First-principles data

Within HSE, ordered Sc0.5Al0.5N (space group Pmc21) is found to have a calculated smallest direct gap of 3.380 eV.

Within DFT-LDA, Y3Mg2In (space group P4/mmm) is found to have a calculated VBM–CBM gap of 0.00 eV.

Within PET-OMat-S (machine-learned potential), InNaRb2I4 (space group P2/m) is found to have a G_VRH of 5.46 GPa, an E_VRH of 14.11 GPa, a Voigt-Reuss-Hill Poisson ratio ν_VRH of 0.292, a polycrystalline longitudinal elastic wave velocity vl of 2.242 km s⁻¹, an aggregate shear-wave velocity VS of 1.216 km s⁻¹ and a Debye characteristic temperature from elastic data of 112.8 K.

Within r²SCAN, ordered Al0.75In0.25As0.25Sb0.75 (space group Cm) is found to have an electron effective mass m* of 0.16 m_0.

ZnMgSrSi2 (space group I-4m2) was studied in r²SCAN, where its ρλ along the c-axis equals 41.80 10⁻¹⁶ Ω m².

monoclinic AlNbO4 (space group C2/m) (+2% biaxial strain in the (001) plane) was studied in GGA-PBEsol (remark: without LO-TO splitting), where its highest-frequency Γ mode without LO–TO splitting equals 918 cm-1.

Within SevenNet-l3i5 (machine-learned potential), ordered Cs0.5Rb1.5NaP (space group P3m1) is found to have an aggregate shear-wave velocity VS of 1.717 km s⁻¹ and a Debye characteristic temperature from elastic data of 172.4 K.

Within MGGAC, TlO3Cl (space group R3m) is found to have a calculated VBM–CBM gap of 4.85 eV.

BiLaO2Se (space group I4mm) was studied in DFT-LDA, where its hole eff. mass (directional harmonic avg.) equals 1.058 m_0.

rock-salt SrO (space group Fm-3m) (+1.6% biaxial (001) strain at constant perpendicular cell length) was studied in DFT-LDA, where its E_strained − E_unstrained equals 5.931 meV/atom and its ⟨σ∥⟩ (tension positive) equals 3.762 GPa.

Within GGA-PBEsol, InGaV2O8 (space group C2/m) is found to have an electron effective mass m* of 2.79 m_0.

Within HSE, ordered Mn2RuAl1.5Ga1.5 (space group I4/mmm) (remark: doubtful: it relaxed to a cell whose proportions differ from the given one's by over 8%) is found to have a volume of 14.6 A^3/atom.

Within r²SCAN, Ag2TaNb5O16 (space group P1) is found to have a mass density of 6.160 g/cm3, a mean nearest-neighbour (NN) spacing of 1.915 Å, a cell parameter a of 5.187 Å, a lattice parameter b of 7.663 Å, a c-axis lattice parameter of 7.740 Å and an Ag-site bond length averaged over the 6 nearest neighbours of 2.447 Å.

Within r²SCAN, PtYAs (space group P63mc) is found to have a mass density of 9.811 g/cm3, a mean nearest-neighbour (NN) spacing of 2.666 Å, a cell parameter a of 4.267 Å, a c-axis lattice parameter of 7.706 Å and a Pt-site bond length averaged over the 3 nearest neighbours of 2.475 Å.

Mg2Pd2Sc (space group P-3m1) (in the unit cell of ScPd2In2) was studied in SCAN+rVV10, where its density of electronic states g(E) within roughly 0.2 eV on either side of the Fermi level equals 0.533 states/eV per atom.

Within MACE-MPA-0 (machine-learned potential), ZrTiCo2Cu2In2 (space group P-4m2) is found to have a c44 of 58.42 GPa, a Voigt-Reuss-Hill Poisson ratio ν_VRH of 0.366, a polycrystalline longitudinal elastic wave velocity vl of 4.821 km s⁻¹, an aggregate shear-wave velocity VS of 2.215 km s⁻¹ and a Debye characteristic temperature from elastic data of 299.0 K.

Within r²SCAN, Zn2AgSc (space group Fm-3m) is found to have a density of electronic states g(E) within roughly 0.2 eV on either side of the Fermi level of 0.354 states/eV per atom, a mean magnitude of the group velocity on the Fermi surface of 6.249 10⁵ m/s, an orientationally averaged unscreened plasma frequency of 4.877 eV and an orientation-averaged ρλ product of 14.01 10⁻¹⁶ Ω m².

Within HSE, Mg2Hg4Se5S (space group Cm) (+1.5% biaxial strain in the (100) plane, other dimensions held) is found to have a mean nearest-neighbour (NN) spacing of 2.591 Å, a smallest first-neighbour distance of selenium of 2.596 Å and a largest Se–ligand distance in the first coordination shell of 2.709 Å.

Within PET-MAD-S 1.6 (machine-learned potential), Ge3C (space group P3m1) is found to have a c44 of 52.06 GPa, a Voigt-Reuss-Hill Poisson ratio ν_VRH of 0.242, a theoretical Vickers hardness (Hv, empirical model) of 8.925 GPa, a polycrystalline longitudinal elastic wave velocity vl of 5.569 km s⁻¹, an aggregate shear-wave velocity VS of 3.247 km s⁻¹ and a Debye characteristic temperature from elastic data of 416.8 K.

Ga2Cu4PtNi5 (space group C2/m) was studied in MACE-MPA-0 (machine-learned potential), where its G_VRH equals 64.32 GPa, its E_VRH equals 170.7 GPa, its ω_max(Γ) of the simulation cell equals 250.2 cm-1, its mixing energy relative to Ni3Cu2Ga and Pt3Cu2Ga in the Cmmm structure equals 8.593 meV/atom, its Voigt-Reuss-Hill Poisson ratio ν_VRH equals 0.327 and its polycrystalline longitudinal elastic wave velocity vl equals 4.992 km s⁻¹.

Within DFT-LDA, Nb2ZrN (space group P4/nmm) is found to have a volume of 14.8 A^3/atom.

Within PET-OMat-S (machine-learned potential), chalcopyrite InAgTe2 is found to have an E_f of -0.30 eV atom⁻¹. In the lab, InAgTe2 (I-42d) shows a formation enthalpy of -123 kJ/mol.

TiTe3 (space group P21/m) (under 8 GPa pressure) was studied in r2SCAN+rVV10, where its density of electronic states g(E) within roughly 0.2 eV on either side of the Fermi level equals 0.344 states/eV per atom.

ordered AgIn2.5Al0.5 (space group I4/mmm) was studied in GGA-PBEsol, where its volume equals 21.6 A^3/atom.

eta-Sn4Au (space group Ccce) (biaxially strained by +0.8% in the (001) plane) was studied in GGA-PBEsol, where its lowest zone-center optical phonon frequency (negative if imaginary) equals 31.61 cm-1.

Within SevenNet-0 (machine-learned potential), Mg2CoSn (space group P63/mmc) (+1% uniaxial strain along [11-20]) (remark: without LO-TO splitting) is found to have a highest-frequency Γ mode without LO–TO splitting of 288 cm-1.

SnPbSe2 (space group P4/mmm) was studied in GGA-PBEsol, where its volume equals 27.4 A^3/atom.

Within GGA-PBEsol, WAl2O6 (space group P-31m) (under 10 GPa pressure) is found to have a volume of 9.0 A^3/atom.

NbLaBa2O6 (space group R-3) (+1.6% biaxial (0001) strain at constant perpendicular cell length) was studied in MACE-MPA-0 (machine-learned potential), where its E_strained − E_unstrained equals 7.252 meV/atom and its ⟨σ∥⟩ (tension positive) equals 4.174 GPa.

Li6PO5Br (space group F-43m) was studied in r2SCAN+D4 (remark: without LO-TO splitting), where its highest-frequency Γ mode without LO–TO splitting equals 1036 cm-1.

Within MACE-MPA-0 (machine-learned potential), ZnAgAu2 (space group P4/mmm) is found to have a c44 of 43.10 GPa, a Voigt-Reuss-Hill Poisson ratio ν_VRH of 0.412, a polycrystalline longitudinal elastic wave velocity vl of 3.080 km s⁻¹, an aggregate shear-wave velocity VS of 1.193 km s⁻¹ and a Debye characteristic temperature from elastic data of 156.2 K.

Within GGA-PBEsol, beta-Sn (space group I41/amd) (+1% uniaxial strain along [001], other dimensions held) is found to have a lowest zone-center optical phonon frequency (negative if imaginary) of 43.59 cm-1.